Computed values

We ran rev-vdW-DF2//r2SCAN+rVV10 on the reaction SiMe3(NMe2) → C5H14NSi* + H* (by C-H scission; SiMe3(NMe2) = (dimethylamino)trimethylsilane) on bare Ru(0001) surface (1.01 nm² cell) (remark: not checked against measurements) and found that its reaction energy (from the separated reactants to the adsorbed products, with the surface annealed) is -1.81 eV. We ran r2SCAN+rVV10//rev-vdW-DF2 on the reaction Al(CH2CHCH2)(CH3)2* → Al(CH3)2* + CH2CHCH2* on Al/Co-terminated CoAl(110) (remark: this method puts whole depositions too far uphill; a bond is so stretched that an adsorbate may be little more than its pieces; the slab's lower magnetic state isn't used) and found that its reaction energy (each species adsorbed separately) is 0.02 eV. We ran r2SCAN+rVV10 on the reaction O-H* + MoOCl4 → O-MoOCl3* + HCl at a full inhibitor layer of bis(dimethylamino)dimethylsilane (bound by SiMe2(NMe2)2 + H* → SiC4H12N* + C2H7N; 1.8 per nm²), less one molecule per cell, on a-Al2O3 with an OH site density of 7.2 sites/nm² (1.11 nm² cell) (remark: not checked against measurements; one patch of a glass that a learned potential made; other bonds change too; the slab has a lower form) and found that its reaction energy (from the separated reactants to the adsorbed products) is -1.80 eV and its reaction energy (from the separated reactants to the separated products) is -1.29 eV. When the reaction MoOF3* → MoOF2* + F* on Mo(111) is calculated with rev-vdW-DF2 (remark: this method puts whole depositions too far uphill), the reaction energy (each species adsorbed separately) is -0.53 eV. When the reaction SiN(CH3)2* → N(CH3)2* + Si* on Si-terminated IrSi(011) (axes b < a < c) is calculated with r2SCAN+rVV10//rev-vdW-DF2 (remark: not checked against measurements), the reaction energy (each species adsorbed separately) is 0.07 eV. We ran r2SCAN+rVV10 on the reaction Mo(PhEt)2 → Mo(PhEt)* + PhEt* (Mo(PhEt)2 = bis(ethylbenzene)molybdenum) at a full inhibitor layer of acetic acid (bound by AcOH → C2H3O2* + ½ H2; 5.6 per nm²), less one molecule per cell, on pristine (100) surface of TiN (1.78 nm² cell) (remark: not checked against measurements) and found that its reaction energy (from the separated reactants to the adsorbed products) is -0.99 eV. We ran optB88-vdW//r2SCAN+rVV10 on the reaction BuCCH → C6H9* + H* (by C-H scission, opening one of the surface's Si-N bonds; BuCCH = 1-hexyne) on amorphous Si3N4 with 4.3 NH2 and 4.3 NH per nm² (1.16 nm² cell) (remark: not checked against measurements; its edge-sharing tetrahedra may be unusually reactive; one patch of a glass that a learned potential made; the slab has a lower form) and found that its reaction energy (from the separated reactants to the adsorbed products) is -0.62 eV. When the reaction O-H* + Mo(C6H6)2 → O-Mo(C6H6)(C6H6·H)* on amorphous Ta2O5 with 4.7 OH per nm² (1.27 nm² cell) is calculated with r2SCAN+rVV10 (remark: not checked against measurements; a structure isn't fully relaxed; one patch of a glass that a learned potential made; the slab has a lower form), the reaction energy (from the separated reactants to the adsorbed products) is -1.23 eV. We ran RPBE//rev-vdW-DF2 on the reaction hfac* + CH3OH* → Hhfac* + CH3O* on Rh(211) (Hhfac: hexafluoroacetylacetone (enol), hfac: hexafluoroacetylacetonate) (remark: not checked against measurements) and found that its reaction energy (each species adsorbed separately) is -0.63 eV. We ran r2SCAN+rVV10 on the reaction O-H* + O-GaMe2* → (O)2GaMe* + CH4 (later ligand exchange; following O-H* + GaMe3 → O-GaMe2* + CH4; the grafted Ga is bonded to one O and one OH of the surface) on amorphous SiO2 with 4.1 OH per nm² (1.45 nm² cell) (remark: not checked against measurements; one patch of a glass that a learned potential made) and found that its reaction energy (to the separated products) is -0.08 eV, its reaction energy (to the separated products, at the best site found) is -0.15 eV, its reaction energy (to the adsorbed products, before desorption) is -0.22 eV and its desorption energy of the gaseous product is 0.14 eV. We ran optB88-vdW//rev-vdW-DF2 on the reaction CHCC* → CHC* + C* on Ir(211) (remark: not checked against measurements) and found that its reaction energy (each species adsorbed separately) is -0.66 eV. We ran r2SCAN+rVV10//rev-vdW-DF2 on the surface reaction CH3NH_ads → CH2NH_ads + H_ads on NiAl(110), Al/Ni termination (remark: not checked against measurements) and found that its reaction energy (each species adsorbed separately) is 0.33 eV.